Compound; Space group; System; Theory; Remark; Result
monoclinic GaIn2BP4; Pm, monoclinic; -; r²SCAN; -; "cell parameter a 6.679 angstrom; lattice parameter b 3.861 angstrom; cell parameter along the c axis 6.781 angstrom"
K2NiF4-type Ca2SiO4; I4/mmm; Se substituting for Si, 1 in 5; HSE06; -; "calculated widest gap in the density of states around EF 4.862 eV; calculated energy gap between occupied and unoccupied states 4.862 eV"
tetragonal ordered Hf0.75Zr0.25InN2; I4mm, tetragonal; -; PBEsol; -; V/N 12.1 Å³/atom
hexagonal HNiOCl; P63mc, hexagonal; -; PBEsol; -; V/N 11.9 Å³/atom
orthorhombic CoPdNi6 intermetallic; Cmmm, orthorhombic; Cu_Ni (site 3 of 3), 1 out of 24; r²SCAN; -; "cell parameter a 5.034 angstrom; lattice parameter b 7.062 angstrom; cell parameter along the c axis 5.052 angstrom; average nearest-neighbor distance at the 12-coordinate dopant site 2.510 angstrom; change in cell volume per atom 0.252 %"
rhombohedral SiBiSe3; R-3, rhombohedral; In_Si, 1 out of 6; r2SCAN+D3(BJ); -; "cell parameter a 6.827 angstrom; cell parameter along the c axis 20.45 angstrom; average nearest-neighbor distance at the 4-coordinate dopant site 2.581 angstrom; change in cell volume per atom 0.713 %"
monoclinic Pb2SrO2Cl2; C2/m, monoclinic; 2D sheet, 3L; HISS; -; calculated band gap 3.96 eV
V7Co6 intermetallic; -; (10-11)-cut slab, ~8 Å thick, outermost Co replaced by Ni; PBEsol; doubtful: the cells may differ in a second way, such as a distortion that only some of them made, so their differences needn't come from the stated change; electron work function 4.32 eV